Simulation summary

According to r2SCAN meta-GGA, tetragonal La4O4Pb3Sn (I4mm) has a density of 7.817 g/cm³, a mean distance to the nearest neighbour of 2.655 Å, a lattice constant a of 5.861 Å, a lattice constant c of 16.82 Å, a mean distance from Sn to its 4 nearest neighbours of 3.197 Å and a mean distance from Pb to its 4 nearest neighbours of 3.207 Å.
According to DFT (PBEsol), monoclinic Ag2GeHgSe3Te (Cm) (3 GPa) has a volume of 24.9 Å³/atom.
At the DFT (PBEsol) level, Al4N2PAs (R3m) shows a lowest optical phonon at the zone centre (negative if imaginary) of 66.97 cm⁻¹.
At the HSE06 hybrid DFT level, Ti2Pt (I4/mmm) shows a bulk modulus of 181 GPa.